Computed values

| compound | system | method | remark | ¹⁷O NMR quadrupolar coupling parameter C_Q [MHz] | EFG tensor asymmetry |
|---|---|---|---|---|---|
| amorphous InGaZnO4 of low density (5.53 g/cm³) | O atom (bonded to 3 In; 3.50 Å from the defect) at interstitial H (charge -1; as a hydroxyl; nearest metals Zn at 2.4 Å, Ga at 2.5 Å, In at 2.5 Å, In at 2.8 Å and Ga at 3.2 Å) | r²SCAN | such values missed their lab check; a learned potential made the glass; metals trap two of the electrons, and in HSE06 such forms are almost never as stable as charge +1; includes a lasting rearrangement of the glass | 5.11 | 0.62 |